{"compound": "Sc₃Ta₂NbC₆", "space_group": "C2/m, no. 12", "system": "(010) facet, 9.5 Å thick film", "method": "PBEsol", "work function Φ [eV]": 3.6}
{"compound": "Sr₃Ni₃Ga₄", "space_group": "R3m, no. 160", "system": "(11-20) facet, 20.5 Å thick film", "method": "PBEsol", "work function Φ [eV]": 3.0}
{"compound": "BaIrAs₂", "space_group": "Cmcm, no. 63", "system": "(001) facet, 9.0 Å thick film", "method": "HSE06", "work function Φ [eV]": 3.4}
{"compound": "Au3In5Sb", "space_group": "Imm2", "system": "(010) surface, 7.0 Å film", "method": "WC", "work function Φ [eV]": 4.1}
{"compound": "HfZrAg", "space_group": "P4/mmm, no. 123", "system": "(110) facet, 9.0 Å thick film", "method": "HSE06", "work function Φ [eV]": 3.8}
{"compound": "C40 niobium disilicide", "space_group": "P6₄22, no. 181", "system": "(11-20) facet, 4.0 Å thick film", "method": "r2SCAN", "work function Φ [eV]": 4.3, "expt.": "NbSi2 (P6222): work function 4.34 eV"}
{"compound": "LuSn2", "system": "(001) film, about 8 Å thick, with Y for the outermost Lu", "method": "HSE12s", "work function Φ [eV]": 3.8}
{"compound": "AgIn", "space_group": "P2₁/m, no. 11", "system": "(100) facet, 6.5 Å thick film", "method": "LDA", "work function Φ [eV]": 4.1}
{"compound": "Ta₃AsP₂", "space_group": "P-6m2, no. 187", "system": "(11-20) facet, 8.3 Å thick film", "method": "r2SCAN", "work function Φ [eV]": 4.3}
{"compound": "gamma-SrRh₂As₂", "system": "(101) facet, 19.1 Å thick film", "method": "HISS", "work function Φ [eV]": 4.5}
{"compound": "TiNb", "space_group": "P4/nmm, no. 129", "system": "(001) facet, 19.3 Å thick film", "method": "r2SCAN+rVV10", "work function Φ [eV]": 3.4}
{"compound": "ordered Hf₀.₅Zr₀.₅Sb₀.₅As₀.₅", "space_group": "P-6m2, no. 187", "system": "(11-20) facet, 5.8 Å thick film", "method": "r2SCAN", "work function Φ [eV]": 4.1}
{"compound": "YScPt", "space_group": "P-62m, no. 189", "system": "(10-10) facet, 6.1 Å thick film", "method": "PBEsol", "work function Φ [eV]": 3.0}
{"compound": "ordered Ta₂Ga₀.₅Al₀.₅C", "space_group": "P-6m2, no. 187", "system": "(11-20) facet, 7.7 Å thick film", "method": "r2SCAN+D3(BJ)-ATM", "work function Φ [eV]": 3.8}
{"compound": "Ta8Nb3", "space_group": "C2/m", "system": "(100) surface, 7.7 Å film", "method": "r2SCAN", "work function Φ [eV]": 3.9}
{"compound": "CrRh₃", "system": "(100)-oriented film, thickness ~8 Å, Pt replacing the outermost Cr atoms", "method": "MS1", "work function Φ [eV]": 5.2}
{"compound": "LaScPd₂Ga₂", "system": "(10-10)-oriented film, slab thickness of about 12 Å", "method": "PBEsol", "work function Φ [eV]": 4.4}
{"compound": "Ba₄In₂O", "space_group": "I4₁/amd, no. 141", "system": "(001) facet, 22.8 Å thick film", "method": "HSE06", "work function Φ [eV]": 2.5}
{"compound": "MgRhSi₂", "space_group": "Cmcm, no. 63", "system": "(010) facet, 17.9 Å thick film", "method": "LDA", "work function Φ [eV]": 3.8}
{"compound": "ordered MoP₁.₅As₀.₅", "space_group": "Cm, no. 8", "system": "(010) facet, 9.4 Å thick film", "method": "r2SCAN+SOC", "work function Φ [eV]": 4.3}
{"compound": "Y₅InTe₄", "space_group": "I4/m, no. 87", "system": "(100) facet, 9.6 Å thick film", "method": "r2SCAN+SOC", "work function Φ [eV]": 3.0}
{"compound": "TaMn₂Ge", "space_group": "Fm-3m, no. 225", "system": "(110) facet, 10.4 Å thick film", "method": "rMS-RPBEl", "work function Φ [eV]": 4.4}
{"compound": "CuAl5", "space_group": "Pmmm", "system": "(110) surface, 4.5 Å film", "method": "r2SCAN", "work function Φ [eV]": 4.3}
{"compound": "Ta₂Nb", "space_group": "P-3m1, no. 164", "system": "(10-10) facet, 8.0 Å thick film", "method": "WC", "work function Φ [eV]": 4.0}
{"compound": "ScTi2N2", "space_group": "Immm", "system": "(010) surface, 10.3 Å film", "method": "r2SCAN", "work function Φ [eV]": 3.0}
{"compound": "MnPdNiGa", "space_group": "I-4m2, no. 119", "system": "(100) facet, 5.7 Å thick film", "method": "r2SCAN+rVV10", "work function Φ [eV]": 4.4}
{"compound": "Zr₂AlN", "space_group": "R-3m, no. 166", "system": "(11-20) facet, 8.0 Å thick film", "method": "optPBE-vdW", "work function Φ [eV]": 3.5}
{"compound": "YCu₄Zn₂", "space_group": "I4/mmm, no. 139", "system": "(100) facet, 12.7 Å thick film", "method": "HSE06", "work function Φ [eV]": 4.0}
{"compound": "MgPtSn", "space_group": "P-62m", "system": "(10-10) surface, 10.7 Å film", "method": "r2SCAN+D3(BJ)", "work function Φ [eV]": 4.5}
{"compound": "Al5S8", "space_group": "F-43m", "system": "(001) surface, 14.7 Å film", "method": "MVS", "work function Φ [eV]": 6.4}
{"compound": "NbNi₃", "space_group": "P6₃/mmc, no. 194", "system": "(0001) facet, 6.4 Å thick film", "method": "HSE03", "work function Φ [eV]": 4.8}
{"compound": "PdAu₄Ag₃", "space_group": "I4/mmm, no. 139", "system": "(100) facet, 6.1 Å thick film", "method": "HSE06", "work function Φ [eV]": 4.6}